Computed values

- CsEuI3 [Pnma]: r2SCAN+rVV10 magnetic moment 1.40 μ_B/atom
- BaMgHgAs2 [I-4m2]: DFT-HSE06 calculated Eg (direct) 0.51 eV
- cubic antiperovskite Rb3AuO: DFT-PBE magnetic moment 0.00 μ_B/atom
- NaZnSb [P6_3/mmc, no. 194]: an optimally tuned hybrid (PBE-based, with a spin-orbit correction) calculated band gap indirectness (E_dir − Eg) from the optimally tuned hybrid 0.00 eV